RPBE//rev-vdW-DF2 gives Ru(CH2CHCH2)2* → Ru(CH2CHCH2)(CH2CCH2)* + H* on Ru(0001) (remark: this method puts whole depositions too far uphill) a surface reaction energy ΔE, each adsorbate in its own cell of -0.32 eV. PBE0-D3(BJ) on r2SCAN+rVV10 geometries gives the reaction Ga-O + HF → Ga-F + H-O of one molecule with one Ga-O bond in InGaZnO4 (amorphous) (at one 1.91 Å bond of the attacked GaO5 unit, selected for low transition-state energy, the leaving O bound to 2 Ga and 1 In at 104° and 105° from the bond) (remark: the same calculation in r2SCAN+rVV10 missed its lab check on reaction energies; a learned potential made the glass; other bonds change too; the search is unsure in glasses with a metal; the molecule falls apart with no barrier) a reaction energy ΔE referenced to the isolated molecule and the bare glass, negative if favorable of -1.01 eV. r2SCAN+rVV10//rev-vdW-DF2 predicts that MoN(CO)* → Mo(CO)* + N* on the Mo/N-terminated β-Mo2N(001) surface (remark: this method puts whole depositions too far uphill) has a surface reaction energy ΔE, each adsorbate in its own cell of 0.21 eV. rev-vdW-DF2//r2SCAN+rVV10 predicts that the reaction HfCp(NMe2)3 → C11H22HfN3* + H* (by C-H scission; HfCp(NMe2)3 = (cyclopentadienyl)tris(dimethylamido)hafnium) at a full inhibitor layer of ethanethiol (bound by EtSH → C2H5S* + ½ H2; 6.1 per nm²), less one molecule per cell, on bare (110) face of tungsten (supercell area of 1.48 nm²) (remark: not checked against measurements; a product has no bond to the surface, and might desorb) has a reaction energy to the adsorbed products, relative to the separated reactants of 0.11 eV. ωB97M-V//r2SCAN+rVV10 gives the etch step (*Si)3SiH + F2(g) → (*Si)2SiHF + *SiF (F2 breaking the Si-Si back bond) on H-terminated Si(111) with one H per top-layer Si atom (cell area 1.15 nm²) (remark: not checked against measurements) a ΔE_rxn (separated reactants → product) of -6.68 eV. RPBE//rev-vdW-DF2 gives dissociation of cyclic CH(SiH2)CHCHCHCH* into (Cp)* + SiH2* on Co/Si-terminated CoSi(100) (remark: not checked against measurements) a surface reaction energy ΔE, each adsorbate in its own cell of 0.26 eV. r2SCAN+rVV10//rev-vdW-DF2 gives the dissociation step *CH3C → *CH3 + *C on the Si-terminated (111) facet of NiSi2 (remark: not checked against measurements) a surface reaction energy ΔE, each adsorbate in its own cell of 0.47 eV. RPBE//r2SCAN+rVV10 predicts that the etch step *Pt + *Cl → PtCl(g) (the Pt is an adatom, and takes Cl from the terrace) on Pt(111) with a terrace Cl coverage of 0.9 nm⁻² (cell area 1.07 nm²) (remark: not checked against measurements; its electronic state is in doubt; the open-shell product is less sure) has an E_rxn to the isolated products of 2.36 eV, an energy change on desorption of the gaseous product of 2.94 eV and an E_des (from the most stable adsorbed form found) of 3.48 eV. PBE0-D3(BJ) on r2SCAN+rVV10 geometries gives the reaction Si-H + HF → Si-F + H2 of one molecule with one Si-H bond in a-SiCN:H with 21 at.% H (modeled as Si46N32C26H28) (scissile bond 1.49 Å, one site picked for a low-lying TS, Si reaction center bound to 1 H, 1 N and 2 C, departing H bound to 1 Si) (remark: the same calculation in r2SCAN+rVV10 missed its lab check on reaction energies; the glass is a bond-switching model; other bonds change too; this glass's gap and easiest reactions may be those of defects) an energy change on reaction (starting from the free gas and the empty glass, by-product lost to the gas phase, negative if energetically favoured) of -1.45 eV. optB88-vdW//r2SCAN+rVV10 predicts that the reaction Hf(OtBu)4 → Hf(OtBu)3* + OtBu* (Hf(OtBu)4 = tetrakis(tert-butoxo)hafnium) on bare (110) face of molybdenum (supercell area of 1.54 nm²) (remark: not checked against measurements) has a ΔE_rxn (separated reactants → adsorbed products, surface annealed) of -3.45 eV. r2SCAN+rVV10//rev-vdW-DF2 gives the reaction NbH2(Cp)* → NbH2* + (Cp)* on Si-terminated NbSi2(10-12) (remark: this method puts whole depositions too far uphill; the surface itself rearranges) a surface reaction energy ΔE, each adsorbate in its own cell of 1.93 eV. rev-vdW-DF2//r2SCAN+rVV10 gives the reaction [C5H7O2]* + Ta(NMe2)5 → NMe2* + [C5H7O2]Ta(NMe2)4* (Ta(NMe2)5 = pentakis(dimethylamido)tantalum) at a full inhibitor layer of acetylacetone (enol) (bound by Hacac → C5H7O2* + ½ H2; 2.7 per nm²), less one molecule per cell, on bare (111) face of copper (supercell area of 1.48 nm²) (remark: not checked against measurements; a product has no bond to the surface, and might desorb) a reaction energy to the adsorbed products, relative to the separated reactants of -1.69 eV. r2SCAN+rVV10//rev-vdW-DF2 predicts that NH2NH* → NH2* + NH* on Rh(111) (remark: not checked against measurements; the slab's lower magnetic state isn't used) has a surface reaction energy ΔE, each adsorbate in its own cell of -1.28 eV. RPBE//rev-vdW-DF2 predicts that NH3(a) → NH2(a) + H(a) on IrAl(110)-Al/Ir (remark: not checked against measurements) has a surface reaction energy ΔE, each adsorbate in its own cell of -0.05 eV. optB88-vdW//rev-vdW-DF2 predicts that the bond scission of adsorbed CHNCH that gives HCN* and CH* on the Si-terminated (111) surface of CoSi2 (remark: not checked against measurements) has a surface reaction energy ΔE, each adsorbate in its own cell of 0.43 eV. RPBE//rev-vdW-DF2 gives the reaction Al(Cp)* → Al* + (Cp)* on Al-terminated γ-TiAl(110) (remark: this method puts whole depositions too far uphill) a surface reaction energy ΔE, each adsorbate in its own cell of 1.01 eV.